First-principles data

LaTiAl2O6 (I-42m) by DFT-PBEsol → volume 10.0 Å³ per atom